We ran DFT-HSE06 on the (010) facet of monoclinic BiIn3S6 [P21/m, no. 11] (3.9 Å thin film) and found that its EA is 3.92 eV. When a sheet of WMoS4 is calculated with DFT-HSE06, the EA is 3.94 eV. When the (010) facet of monoclinic IrSb2 [P21/c, no. 14] (6.6 Å thin film) is calculated with DFT-PBEsol, the EA is 4.51 eV. When a two-dimensional (2D) nanosheet of monoclinic CuRuBr6 [C2/m, no. 12] (1L nanosheet) is calculated with rVV10, the EA is 6.18 eV. We ran HSE06+D3 on a sheet of InSiTe3 [P-31m] (3 layers) and found that its EA is 4.41 eV. When the (010) surface of HfZrO4 [Pc] (15.1 Å film) is calculated with DFT-PBEsol, the EA is 3.61 eV. We ran rev-vdW-DF2 on a two-dimensional (2D) nanosheet of hexagonal SnSSe [P63mc, no. 186] (layer count 2) (remark: doubtful) and found that its EA is 5.92 eV. When a two-dimensional (2D) nanosheet of Pt3TeS4Se is calculated with optB86b-vdW (remark: doubtful), the EA is 4.12 eV. When the (100) facet of tetragonal BaLaNiRuO6 [I-4, no. 82] (5.5 Å thin film) is calculated with DFT-r2SCAN (remark: doubtful: the run may have ended in a false, metastable or unconverged electronic or spin state), the EA is 4.04 eV. We ran rSCAN on the (11-20) facet of rhombohedral ordered PbS0.2Te0.8 [R-3m, no. 166] (6.7 Å thin film) and found that its EA is 4.33 eV. When the (110) facet of monoclinic Ba2Nb2O7 [C2/m, no. 12] (6.2 Å thin film) is calculated with DFT-r2SCAN, the EA is 1.70 eV. We ran DFT-HSE06 on the (11-20) facet of trigonal CsZnInCl6 [P312, no. 149] (9.7 Å thin film) and found that its EA is 3.34 eV.